Compound, Case, Theory, Remark, Result
pristine Ru(0001), "bis(ethylcyclopentadienyl)ruthenium adsorbed on a full inhibitor layer of CF3COOH (bound by CF3COOH → C2O2F3* + ½ H2; 6.3 per nm²), less one molecule per cell,, 1.57 nm² cell", transition-state theory on rev-vdW-DF2//r2SCAN+rVV10, "not checked against measurements; the inhibitors move aside, over an unknown barrier; with estimated vibrations", kB T² d ln k_des/dT for molecular desorption at 250 °C 0.73 eV; log10 of the molecular desorption rate constant in s⁻¹ at 150 °C 9.5; log10 of the molecular desorption rate constant in s⁻¹ at 250 °C 11.2; log10 of the molecular desorption rate constant in s⁻¹ at 350 °C 12.3
bare W(110), "Mo(CO)6 adsorbed on a full inhibitor layer of hexafluoroacetylacetone (enol) (bound by Hhfac → C5HO2F6* + ½ H2; 2.0 per nm²), 1.48 nm² cell", transition-state theory on r2SCAN+rVV10, not checked against measurements; with estimated vibrations, kB T² d ln k_des/dT for molecular desorption at 250 °C 0.82 eV; log10 of the attempt frequency for molecular desorption in s⁻¹ at 250 °C 19.5; log10 of the molecular desorption rate constant in s⁻¹ at 150 °C 9.7; log10 of the molecular desorption rate constant in s⁻¹ at 250 °C 11.6; log10 of the molecular desorption rate constant in s⁻¹ at 350 °C 12.9
amorphous Si3N4 with 4.3 NH2 and 4.3 NH per nm², "(cyclopentadienyl)tris(dimethylamido)hafnium adsorbed on a full inhibitor layer of butylamine (bound by BuNH2 → C4H11N*; 1.7 per nm²), 1.16 nm² cell", transition-state theory on rev-vdW-DF2//r2SCAN+rVV10, not checked against measurements; one patch of a glass that a learned potential made; the slab has a lower form; with estimated vibrations, kB T² d ln k_des/dT for molecular desorption at 250 °C 0.83 eV; log10 of the molecular desorption rate constant in s⁻¹ at 150 °C 9.2; log10 of the molecular desorption rate constant in s⁻¹ at 250 °C 11.1; log10 of the molecular desorption rate constant in s⁻¹ at 350 °C 12.4
amorphous TiO2 with 4.1 OH per nm², "tricarbonyl(trimethylenemethane)ruthenium adsorbed on a full inhibitor layer of trimethoxy(propyl)silane (bound by Si(nPr)(OMe)3 + H* → SiC5H13O2* + CH4O; 2.0 per nm²), 1.46 nm² cell", transition-state theory on ωB97M-V//r2SCAN+rVV10, not checked against measurements; one patch of a glass that a learned potential made; with estimated vibrations, kB T² d ln k_des/dT for molecular desorption at 250 °C 0.61 eV; log10 of the molecular desorption rate constant in s⁻¹ at 150 °C 10.3; log10 of the molecular desorption rate constant in s⁻¹ at 250 °C 11.7; log10 of the molecular desorption rate constant in s⁻¹ at 350 °C 12.6